DFT results

An O atom (bonded to 2 Ga and 1 Zn; 2.83 Å from the defect) at interstitial H (charge -1; as a hydroxyl; nearest metals Zn at 2.4 Å, Zn at 2.4 Å, Ga at 2.7 Å, In at 3.0 Å and Zn at 3.4 Å) in amorphous InGaZnO4 of low density (5.24 g/cm³) was studied in r2SCAN (remark: not checked against measurements; a learned potential made the glass; metals trap two of the electrons, and in HSE06 such forms are almost never as stable as charge +1; includes a lasting rearrangement of the glass; without the cell's charged background, about 0.2 eV higher per unit of positive charge; with the core hole its sign may differ), where its initial-state O 1s binding-energy shift (relative to its element's mean in the defect-free film) equals -0.34 eV and its initial-state O 1s binding-energy shift (relative to the same atom without the defect) equals -0.13 eV.